First-principles data

trigonal NbTa3S7Se (space group P3m1), neutral S vacancy (V(S)) (site 7 of 7), 36-atom supercell | r2SCAN+D3(BJ) (remark: doubtful) | near-Fermi-level density of states (DOS, window half-width ≈ 0.4 eV) 0.551 states/eV per atom
tetragonal CuSnO2 (space group P4mm), two-dimensional crystal, thickness of 2 layers | PBE+D3(BJ) | average distance from each atom to its closest neighbor 2.025 Å | vertical distance between the top and bottom atoms 5.914 Å | average interlayer spacing 4.352 Å
rhombohedral GeSb2Se2Te2 (space group R3m) | rVV10 | bulk elastic modulus 39 GPa
Zn6SSe4Te (space group P3m1), neutral Zn interstitial, 36-atom cell, from the pure elements | DFT-PBEsol | E_f 2.22 eV
Si3H, two-dimensional crystal, outermost H replaced by Br | WC | conduction band minimum below the vacuum level 4.52 eV
orthorhombic GeSe, neutral interstitial Ge (Ge(i)), Se-rich limit, 32-atom supercell | r2SCAN+rVV10 | E_f 2.55 eV
CuTaS3 (space group Pnma) | SevenNet-0 (machine-learned potential) | ΔH_f -0.78 eV/atom
B2 CoAl (space group Pm-3m), Zn substituting for Al, 12.5% Zn | AM05 | near-Fermi-level density of states (DOS, window half-width ≈ 0.4 eV) 0.469 states/eV per atom
hexagonal AlBaSi (space group P-6m2) | WC | near-Fermi-level density of states (DOS, window half-width ≈ 0.4 eV) 0.543 states/eV per atom
Ba2ZnMoO6 (space group Fm-3m), (110) surface, 11.6 Å film | PBEsol0 | conduction band minimum below the vacuum level 2.91 eV
Nb4P4Se3S (space group C2) | DFT-PBE | calculated VBM–CBM gap 0.00 eV
PtPd2NiGe4 (space group Pm), As substituting for Ge (next to 2 Ni, 3 Pd and 1 Pt), 25% As | DFT-PBE | lattice parameter a 5.675 Å | unit-cell parameter b 3.671 Å | c-axis lattice parameter 6.223 Å | mean dopant-site bond length (CN = 6) 2.578 Å | change in average atomic volume 1.494 %
alpha-MoSi2, (110) face, 11.3-Å-thick slab | DFT (r2SCAN) | E_surf 2.29 J m⁻²
zinc-blende GaSb (space group F-43m), (110) surface, 6.6 Å film | PET-OMat-S+D3(BJ) (machine-learned potential) | E_surf 0.68 J m⁻²
cubic NbLi3S4 (space group P-43m), As-on-S substitution (As(S)), 25% As doping | HSEsol | calculated largest gap near E_F 2.243 eV | calculated gap between the highest occupied and lowest unoccupied levels 0.000 eV | net μ_spin per cell 1 Bohr magnetons | largest atomic spin magnetic moment 0.333 Bohr magnetons
monoclinic Fe3Mn2 (space group C2/m) | MEAM (force field) | isotropic shear modulus μ (Hill approximation) 72.65 GPa | VRH-averaged elastic modulus E 188.1 GPa
clinocervantite (SbO2), (001) face, 6.5-Å-thick slab | PBE+rVV10L (remark: doubtful: it includes the strain energy of another functional's geometry) | E_surf 1.30 J m⁻²
tetragonal VZrC2 (space group P4/mmm) | PET-OMat-S (machine-learned potential) | atomic volume 11.1 Å³/atom
monoclinic GeSi6C6Sn (space group Cm), neutral Si vacancy (V(Si)) (site 3 of 6), 42-atom cell, μ_i = μ_i(pure element) | DFT (r2SCAN) | E_f 6.26 eV
Fe4NaSb12 skutterudite, Ni-on-Fe substitution (Ni(Fe)), 12.5% Ni doping | DFT-PBEsol | lattice parameter a 9.069 Å | mean dopant-site bond length (CN = 6) 2.560 Å | change in average atomic volume -0.167 %
α-PtO2 (space group P63mc), two-dimensional crystal, thickness of 4 layers | HSE06@PBE | calculated minimum direct band gap 3.469 eV
TiCoSi (space group Pnma), (100) surface, 12.1 Å film | DFT-PBEsol | average distance from each atom to its closest neighbor 2.328 Å | slab thickness between the outermost nuclei 11.93 Å | smallest interatomic separation 2.172 Å
monoclinic ZnHgCdS3 (space group Cm) | PET-OMat-S (machine-learned potential) | lowest optical phonon frequency at Γ (imaginary shown as negative) 36.36 1/cm
orthorhombic AlVScAs (space group Pmn21), (100) face, 3.7-Å-thick slab | BLYP (remark: doubtful: it includes the strain energy of another functional's geometry) | E_surf 0.70 J m⁻²
rhombohedral AlInCdO4 (space group R3m) | MACE-MPA-0 (machine-learned potential) | bulk elastic modulus 144 GPa
monoclinic Ge2SiN4 (space group P21/m) | DFT (r2SCAN) | lattice parameter a 7.877 Å | unit-cell parameter b 3.020 Å | c-axis lattice parameter 7.901 Å | β angle of the conventional unit cell 119.6 °
triclinic Nb2LuYO8 (space group P1) | DFT-PBE (remark: doubtful) | harmonic mean of the directional hole effective masses 2.323 m₀
cubic AlAgCs2Cl6 (space group Fm-3m), Ge-on-Al substitution (Ge(Al)), 1 out of 4 | DFT (r2SCAN) (remark: doubtful: the moment doesn't fit the electron count, so bands are partly filled on this k-mesh) | net μ_spin per cell 0.750 Bohr magnetons | largest atomic spin magnetic moment 0.142 Bohr magnetons
monoclinic In2Sc3N5 (space group C2/m) | PET-OMat-S (machine-learned potential) | isotropic shear modulus μ (Hill approximation) 107.5 GPa | VRH-averaged elastic modulus E 268.6 GPa
orthorhombic NbIr2BiS8 (space group Pmn21), two-dimensional crystal, 1-layer slab | hybrid DFT (HSE06) (remark: doubtful) | conduction band minimum below the vacuum level 5.45 eV
monoclinic TiGe2O6 (space group C2), (001) face, 5.9-Å-thick slab | LDA+U (remark: doubtful: it includes the strain energy of another functional's geometry) | E_surf 1.64 J m⁻²
FeSi-type RuSi, (001) face, 7.1-Å-thick slab | DFT-PBE | E_surf 2.14 J m⁻²